First-principles data

nickel disilicide (No. 225), freestanding 0.62 nm thick membrane with (111) surface orientation, made, atomic layers: 6, termination: Si on Ni (both surfaces), as-cut outer layer spacing: 0.78 Å, adsorbate: H (ordered, top surface), coverage: 8 atoms/nm², temperature: 300 K, current direction: [10-1]
functional: r²SCAN
remark: not checked against measurements; magnetic here, unlike the bulk, perhaps spuriously
ballistic conductance per unit width for a Fermi level shift of +0.2 eV: 3.47 G₀/nm

OsAl (No. 221), freestanding 1.82 nm thick membrane with (111) surface orientation, made, 21 atomic layers thick, Al-terminated top and bottom, current in the [10-1] direction at 300 K
functional: PBEsol + non-self-consistent spin-orbit coupling on rescaled r2SCAN geometries
remark: not checked against measurements
ballistic conductance per unit width for a Fermi level shift of -0.2 eV: 19.5 G₀/nm
ballistic conductance per unit width for a Fermi level shift of -0.1 eV: 18.2 G₀/nm
ballistic conductance per unit width for a Fermi level shift of +0.1 eV: 16.4 G₀/nm
ballistic conductance per unit width for a Fermi level shift of +0.2 eV: 16.3 G₀/nm

WC (P-6m2), free-standing 1.28 nm thick (0001) film, 9 atomic layers, both faces W-terminated, with 6.8 F atoms/nm² adsorbed in an ordered layer on the top face, 300 K, current along [1-100]
functional: r²SCAN
remark: not checked against measurements
ballistic Landauer conductance per width: 5.62 G₀/nm
ballistic conductance per unit area: 0.341 ×10¹⁵ S/m²
Sharvin conductance per unit area relative to the bulk value: 1.29
electrical conductivity normalized to the bulk value for the same constant relaxation time: 1.14
ballistic conductance normalized to the clean-film value in the same crystallographic direction: 0.866

ScAl (No. 221), freestanding 3.02 nm thick membrane with (111) surface orientation, made, 31 atomic layers thick, Al-terminated top and bottom, current in the [10-1] direction at 300 K
functional: RPBE on rescaled r2SCAN geometries
remark: not checked against measurements
ballistic Landauer conductance per width: 9.76 G₀/nm
ballistic conductance per unit area: 0.248 ×10¹⁵ S/m²
Sharvin conductance per unit area relative to the bulk value: 0.639
electrical conductivity normalized to the bulk value for the same constant relaxation time: 0.437

tantalum nitride (No. 225), freestanding 0.44 nm thick membrane with (100) surface orientation, made, 2 atomic layers thick, [001] transport direction, T = 300 K
functional: r²SCAN
remark: not checked against measurements
ballistic Landauer conductance per width: 8.77 G₀/nm
ballistic conductance per unit area: 1.54 ×10¹⁵ S/m²
Sharvin conductance per unit area relative to the bulk value: 1.04
electrical conductivity normalized to the bulk value for the same constant relaxation time: 0.880

silver (No. 225), freestanding 1.19 nm thick membrane with (111) surface orientation, made, 5 atomic layers thick, top surface covered by an ordered oxygen overlayer at 6.9 atoms nm⁻², T = 300 K, current ∥ [1-21]
functional: PBEsol on rescaled r2SCAN geometries
remark: not checked against measurements
ballistic conductance per unit width for a Fermi level shift of -0.2 eV: 8.66 G₀/nm
ballistic conductance per unit width for a Fermi level shift of -0.1 eV: 8.85 G₀/nm
ballistic conductance per unit width for a Fermi level shift of +0.1 eV: 10.8 G₀/nm
ballistic conductance per unit width for a Fermi level shift of +0.2 eV: 9.65 G₀/nm

molybdenum phosphide (No. 187), freestanding 1.13 nm thick membrane with (11-20) surface orientation, made, 7 atomic layers thick, top surface covered by an ordered oxygen overlayer at 5.6 atoms nm⁻², T = 300 K, current ∥ [1-100]
functional: r²SCAN
remark: not checked against measurements; magnetic here, unlike the bulk, perhaps spuriously; functionals differ widely on its moments
ballistic conductance per unit width for a Fermi level shift of -0.2 eV: 4.29 G₀/nm
ballistic conductance per unit width for a Fermi level shift of -0.1 eV: 3.96 G₀/nm
ballistic conductance per unit width for a Fermi level shift of +0.1 eV: 4.42 G₀/nm
ballistic conductance per unit width for a Fermi level shift of +0.2 eV: 3.98 G₀/nm

purple plague (No. 225), freestanding 3.12 nm thick membrane with (111) surface orientation, made, 27-atomic-layer slab, both surfaces Al-terminated, unrelaxed spacing of 0.87 Å to the subsurface Au layer, T = 300 K, transport along [10-1]
functional: PBEsol on rescaled r2SCAN geometries
remark: not checked against measurements
ballistic conductance per unit width for a Fermi level shift of -0.2 eV: 23.5 G₀/nm
ballistic conductance per unit width for a Fermi level shift of -0.1 eV: 22.3 G₀/nm
ballistic conductance per unit width for a Fermi level shift of +0.1 eV: 22.3 G₀/nm
ballistic conductance per unit width for a Fermi level shift of +0.2 eV: 21.8 G₀/nm

platinum (No. 225), freestanding 0.68 nm thick membrane with (111) surface orientation, made, 3 atomic layers thick, top surface covered by an ordered nitrogen overlayer at 7.5 atoms nm⁻², T = 300 K, current ∥ [10-1]
functional: r2SCAN on rescaled PBEsol geometries
remark: not checked against measurements
ballistic conductance per unit width for a Fermi level shift of -0.2 eV: 10.3 G₀/nm
ballistic conductance per unit width for a Fermi level shift of -0.1 eV: 9.64 G₀/nm
ballistic conductance per unit width for a Fermi level shift of +0.1 eV: 7.69 G₀/nm
ballistic conductance per unit width for a Fermi level shift of +0.2 eV: 7.49 G₀/nm

Cu2Al3 (No. 164), freestanding 0.2 nm thick membrane with (11-20) surface orientation, made, conduction along [0001] at 300 K, thickness of 1 atomic plane
functional: r²SCAN
remark: not checked against measurements
ballistic conductance per unit width for a Fermi level shift of -0.2 eV: 3.84 G₀/nm
ballistic conductance per unit width for a Fermi level shift of -0.1 eV: 3.79 G₀/nm
ballistic conductance per unit width for a Fermi level shift of +0.1 eV: 2.79 G₀/nm
ballistic conductance per unit width for a Fermi level shift of +0.2 eV: 2.26 G₀/nm

Mo3Si (Pm-3n), free-standing 1.41 nm thick (100) film, 11 atomic layers, both faces Mo/Si-terminated, 300 K, current along the less conductive in-plane <100> axis
functional: PBEsol on rescaled r2SCAN geometries
remark: not checked against measurements
ballistic Landauer conductance per width: 13.1 G₀/nm
ballistic conductance per unit area: 0.728 ×10¹⁵ S/m²
Sharvin conductance per unit area relative to the bulk value: 0.898
electrical conductivity normalized to the bulk value for the same constant relaxation time: 0.546

palladium monosilicide (No. 62), freestanding 0.17 nm thick membrane with (010) surface orientation, made, conduction along [001] at 300 K, thickness of 1 atomic plane
functional: RPBE on rescaled r2SCAN geometries
remark: not checked against measurements; as cut, the layer is separate chains rather than a bonded sheet; partly reconstructed from the ideal cut
ballistic Landauer conductance per width: 1.68 G₀/nm
ballistic conductance per unit area: 0.747 ×10¹⁵ S/m²
Sharvin conductance per unit area relative to the bulk value: 1.69
electrical conductivity normalized to the bulk value for the same constant relaxation time: 0.720

niobium arsenide (No. 109), freestanding 0.68 nm thick membrane with (112) surface orientation, made, 6 atomic planes, asymmetric terminations, Nb-terminated upper surface with an ordered array of 3.2 Cl adatoms per nm², 300 K, current parallel to [1-10]
functional: RPBE on rescaled r2SCAN geometries
remark: not checked against measurements; functionals differ widely on its moments; very sensitive to the Fermi level
ballistic Landauer conductance per width: 1.15 G₀/nm
ballistic conductance per unit area: 0.130 ×10¹⁵ S/m²
Sharvin conductance per unit area relative to the bulk value: 2.16
electrical conductivity normalized to the bulk value for the same constant relaxation time: 0.758
G↑/(G↑ + G↓) in the ballistic limit (↑ = majority spin): 52 %

hafnium nitride (No. 225), freestanding 2.93 nm thick membrane with (100) surface orientation, made, 13 atomic layers thick, [001] transport direction, T = 300 K
functional: PBEsol on rescaled r2SCAN geometries
remark: not checked against measurements
ballistic conductance per unit width for a Fermi level shift of -0.2 eV: 34.5 G₀/nm
ballistic conductance per unit width for a Fermi level shift of -0.1 eV: 35.5 G₀/nm
ballistic conductance per unit width for a Fermi level shift of +0.1 eV: 36.2 G₀/nm
ballistic conductance per unit width for a Fermi level shift of +0.2 eV: 36.7 G₀/nm

osmium monosilicide (No. 221), freestanding 1.1 nm thick membrane with (111) surface orientation, made, 13 atomic layers thick, Si-terminated top and bottom, current in the [10-1] direction at 300 K
functional: PBEsol + non-self-consistent spin-orbit coupling on rescaled r2SCAN geometries
remark: not checked against measurements
ballistic Landauer conductance per width: 7.64 G₀/nm
ballistic conductance per unit area: 0.537 ×10¹⁵ S/m²
Sharvin conductance per unit area relative to the bulk value: 1.57
electrical conductivity normalized to the bulk value for the same constant relaxation time: 1.07

Ru2Al3 (No. 139), freestanding 0.71 nm thick membrane with (001) surface orientation, made, 5-atomic-layer slab, both surfaces Al-terminated, unrelaxed spacing of 1.26 Å to the subsurface Ru layer, T = 300 K, transport along [110]
functional: PBEsol on rescaled r2SCAN geometries
remark: not checked against measurements
ballistic Landauer conductance per width: 4.24 G₀/nm
ballistic conductance per unit area: 0.460 ×10¹⁵ S/m²
Sharvin conductance per unit area relative to the bulk value: 0.889
electrical conductivity normalized to the bulk value for the same constant relaxation time: 1.18

platinum silicide (No. 62), freestanding 1.68 nm thick membrane with (100) surface orientation, made, 24-atomic-layer slab, both surfaces Si-terminated, unrelaxed spacing of 0.96 Å to the subsurface Pt layer, T = 300 K, transport along [001]
functional: PBEsol + non-self-consistent spin-orbit coupling on rescaled r2SCAN geometries
remark: not checked against measurements
ballistic conductance per unit width for a Fermi level shift of -0.2 eV: 5.73 G₀/nm
ballistic conductance per unit width for a Fermi level shift of -0.1 eV: 6.17 G₀/nm
ballistic conductance per unit width for a Fermi level shift of +0.1 eV: 7.33 G₀/nm
ballistic conductance per unit width for a Fermi level shift of +0.2 eV: 7.45 G₀/nm

Co (Fm-3m), free-standing 3 nm thick (111) film, 15 atomic layers, 300 K, current along [1-21]
functional: RPBE on rescaled PBEsol geometries
remark: not checked against measurements
ballistic Landauer conductance per width: 47.6 G₀/nm
ballistic conductance per unit area: 1.20 ×10¹⁵ S/m²
Sharvin conductance per unit area relative to the bulk value: 0.752
electrical conductivity normalized to the bulk value for the same constant relaxation time: 0.788
G↑/(G↑ + G↓) in the ballistic limit (↑ = majority spin): 40 %

gold (No. 225), freestanding 0.71 nm thick membrane with (111) surface orientation, made, 3 atomic layers thick, top surface covered by an ordered fluorine overlayer at 6.8 atoms nm⁻², T = 300 K, current ∥ [10-1]
functional: RPBE on rescaled r2SCAN geometries
remark: not checked against measurements
ballistic Landauer conductance per width: 5.46 G₀/nm
ballistic conductance per unit area: 0.582 ×10¹⁵ S/m²
Sharvin conductance per unit area relative to the bulk value: 0.667
electrical conductivity normalized to the bulk value for the same constant relaxation time: 0.476
ballistic conductance normalized to the clean-film value in the same crystallographic direction: 0.625

Al3Hf (No. 139), freestanding 0.81 nm thick membrane with (101) surface orientation, made, D0₂₂ structure, 9 atomic layers, Al-terminated on both faces with the cut 0.90 Å above the next Al layer, 300 K, current along [010]
functional: RPBE on rescaled r2SCAN geometries
remark: not checked against measurements; partly reconstructed from the ideal cut
ballistic conductance per unit width for a Fermi level shift of -0.2 eV: 4.98 G₀/nm
ballistic conductance per unit width for a Fermi level shift of -0.1 eV: 3.76 G₀/nm
ballistic conductance per unit width for a Fermi level shift of +0.1 eV: 3.52 G₀/nm
ballistic conductance per unit width for a Fermi level shift of +0.2 eV: 4.58 G₀/nm

diplatinum silicide (No. 139), freestanding 1.43 nm thick membrane with (112) surface orientation, made, 7 atomic layers thick, [1-10] transport direction, T = 300 K
functional: PBEsol on rescaled r2SCAN geometries
remark: not checked against measurements
ballistic Landauer conductance per width: 7.44 G₀/nm
ballistic conductance per unit area: 0.406 ×10¹⁵ S/m²
Sharvin conductance per unit area relative to the bulk value: 0.750
electrical conductivity normalized to the bulk value for the same constant relaxation time: 0.467

tungsten disilicide (No. 139), freestanding 1.14 nm thick membrane with (110) surface orientation, made, 5 atomic layers thick, top surface covered by an ordered oxygen overlayer at 5.6 atoms nm⁻², T = 300 K, current ∥ [1-10]
functional: r²SCAN
remark: not checked against measurements
ballistic conductance per unit width for a Fermi level shift of -0.2 eV: 5.67 G₀/nm
ballistic conductance per unit width for a Fermi level shift of -0.1 eV: 5.07 G₀/nm
ballistic conductance per unit width for a Fermi level shift of +0.1 eV: 4.81 G₀/nm
ballistic conductance per unit width for a Fermi level shift of +0.2 eV: 4.39 G₀/nm

niobium disilicide (No. 180), freestanding 2.2 nm thick membrane with (0001) surface orientation, made, 10 atomic layers thick, [10-10] transport direction, T = 300 K
functional: PBEsol + non-self-consistent spin-orbit coupling on rescaled r2SCAN geometries
remark: not checked against measurements
ballistic conductance per unit width for a Fermi level shift of -0.2 eV: 10.0 G₀/nm
ballistic conductance per unit width for a Fermi level shift of -0.1 eV: 10.5 G₀/nm
ballistic conductance per unit width for a Fermi level shift of +0.1 eV: 9.71 G₀/nm
ballistic conductance per unit width for a Fermi level shift of +0.2 eV: 9.33 G₀/nm

titanium disilicide (No. 63), freestanding 0.8 nm thick membrane with (110) surface orientation, made, 14 atomic layers, symmetric Si termination, as-cut d_12 = 0.40 Å to the subsurface Si layer, T = 300 K, I ∥ [001]
functional: r²SCAN
remark: not checked against measurements
ballistic conductance per unit width for a Fermi level shift of -0.2 eV: 5.67 G₀/nm
ballistic conductance per unit width for a Fermi level shift of -0.1 eV: 4.95 G₀/nm
ballistic conductance per unit width for a Fermi level shift of +0.1 eV: 4.10 G₀/nm
ballistic conductance per unit width for a Fermi level shift of +0.2 eV: 3.50 G₀/nm